DFT results

- hexagonal lanthanum gold germanide (LaAuGe) (P6$_3$mc), (11$\bar{2}$0) surface plane, 6.7 Å film: WC DOS near E$_F$ (about ±0.2 eV) 0.556 states/eV per atom
- orthorhombic Ti-Ga-Al compound Ti$_2$GaAl (Pmmm), (110) surface plane, 4.6 Å film: LDA DOS near E$_F$ (about ±0.2 eV) 1.679 states/eV per atom
- NaFeAs (P4/nmm), (100) surface, 7.9 Å film: PBE (remark: doubtful) DOS near E$_F$ (about ±0.2 eV) 1.267 states/eV per atom
- molybdenum, (110) surface plane, 8.9 Å film: PBE DOS near E$_F$ (about ±0.2 eV) 0.971 states/eV per atom
- PtNiSi2 (Pmc21), (010) surface, 22.9 Å film: PBE DOS near E$_F$ (about ±0.2 eV) 0.367 states/eV per atom
- zinc, slab cut parallel to the (10$\bar{1}$0) plane, about 12 Å thick, with Ga for the outermost Zn: LDA DOS near E$_F$ (about ±0.2 eV) 0.283 states/eV per atom
- Mn2Fe3 (C2/m), (001) surface, 4.4 Å film: PBEsol DOS near E$_F$ (about ±0.2 eV) 1.284 states/eV per atom, spin polarisation near the Fermi level 7.77 %, maximum local spin moment 3.178 Bohr magnetons
- silver, (001) surface plane, 4.0 Å film: r2SCAN DOS near E$_F$ (about ±0.2 eV) 0.302 states/eV per atom
- orthorhombic lanthanum platinum aluminum silicide (La$_2$PtAlSi$_2$) (Imm2), (100) surface plane, 6.4 Å film: PBE DOS near E$_F$ (about ±0.2 eV) 0.809 states/eV per atom
- trigonal Mg-Al compound MgAl$_2$ (P$\bar{3}$m1), (11$\bar{2}$0) surface plane, 4.4 Å film: vdW-DF-C09 (remark: doubtful) DOS near E$_F$ (about ±0.2 eV) 0.513 states/eV per atom
- rhombohedral Sb (R-3m), (0001) surface, 7.4 Å film: PW91+SOC (remark: doubtful) DOS near E$_F$ (about ±0.2 eV) 0.100 states/eV per atom
- ZrTi2N3 (Immm), (010) surface, 6.6 Å film: PBE DOS near E$_F$ (about ±0.2 eV) 0.423 states/eV per atom
- monoclinic yttrium niobium selenide (YNbSe$_4$) (P2/m), atomically thin sheet, 2 layers: PBE+D3(BJ) (remark: doubtful) DOS near E$_F$ (about ±0.2 eV) 0.170 states/eV per atom
- D03 triiron silicide, (110) surface plane, 5.9 Å film: BLYP DOS near E$_F$ (about ±0.2 eV) 0.901 states/eV per atom, spin polarisation near the Fermi level -40.04 %, maximum local spin moment 2.572 Bohr magnetons
- Cu3Ti-type Cu$_3$Sn: LDA (VWN) DOS near E$_F$ (about ±0.2 eV) 0.266 states/eV per atom
- monoclinic CoNiGeSi (P2$_1$/m), (010) surface plane, 4.9 Å film: LDA DOS near E$_F$ (about ±0.2 eV) 0.638 states/eV per atom
- tetragonal Nb-W compound NbW$_2$ (I4/mmm): PBE DOS near E$_F$ (about ±0.2 eV) 0.406 states/eV per atom, average electron speed at the Fermi level 7.871 10⁵ m/s
- monoclinic Si$_2$GeC (Cm): PBEsol DOS near E$_F$ (about ±0.2 eV) 0.141 states/eV per atom
- pyrite-type platinum dibismuthide, (001) surface plane, 10.1 Å film: PBE DOS near E$_F$ (about ±0.2 eV) 0.418 states/eV per atom
- tetragonal Ru-Ni compound RuNi (P4/mmm), (110) surface plane, 16.5 Å film: PBE DOS near E$_F$ (about ±0.2 eV) 1.535 states/eV per atom
- hexagonal TaMoCN (P$\bar{6}$m2), (11$\bar{2}$0) surface plane, 9.0 Å film: PBE DOS near E$_F$ (about ±0.2 eV) 0.513 states/eV per atom
- RhCo (P-6m2), (11-20) surface, 5.2 Å film: PBEsol DOS near E$_F$ (about ±0.2 eV) 1.452 states/eV per atom, spin polarisation near the Fermi level -35.42 %, maximum local spin moment 2.012 Bohr magnetons
- CoAl6 (Immm), (010) surface, 7.5 Å film: PBE DOS near E$_F$ (about ±0.2 eV) 0.510 states/eV per atom
- hexagonal molybdenum mononitride (P6$_3$/mmc): LDA DOS near E$_F$ (about ±0.2 eV) 0.371 states/eV per atom
- bcc Fe (Im-3m), (111) surface, 7.3 Å film: PW91 DOS near E$_F$ (about ±0.2 eV) 0.940 states/eV per atom, spin polarisation near the Fermi level -42.95 %, maximum local spin moment 3.063 Bohr magnetons
- orthorhombic W-Mo compound WMo$_2$ (Cmcm), (001) surface plane, 11.1 Å film: PBEsol DOS near E$_F$ (about ±0.2 eV) 0.751 states/eV per atom
- body-centered tetragonal indium, (100) surface plane, 10.1 Å film: PBEsol DOS near E$_F$ (about ±0.2 eV) 0.507 states/eV per atom
- nickel, (001) surface plane, 8.7 Å film: PW91 DOS near E$_F$ (about ±0.2 eV) 1.624 states/eV per atom, spin polarisation near the Fermi level -78.59 %, maximum local spin moment 0.744 Bohr magnetons
- 4Hb-TaSe2 (P63/mmc), sheet, 2 layers: LDA DOS near E$_F$ (about ±0.2 eV) 0.673 states/eV per atom
- SrRu2As2 (I4/mmm): PBEsol DOS near E$_F$ (about ±0.2 eV) 0.348 states/eV per atom
- trigonal Mn-Fe compound MnFe$_2$ (P$\bar{3}$m1), (10$\bar{1}$0) surface plane, 10.2 Å film: PBEsol DOS near E$_F$ (about ±0.2 eV) 1.188 states/eV per atom, spin polarisation near the Fermi level 33.50 %, maximum local spin moment 3.024 Bohr magnetons
- monoclinic Pd-Au compound PdAu (P2/m), (001) surface plane, 4.6 Å film: PBEsol DOS near E$_F$ (about ±0.2 eV) 0.910 states/eV per atom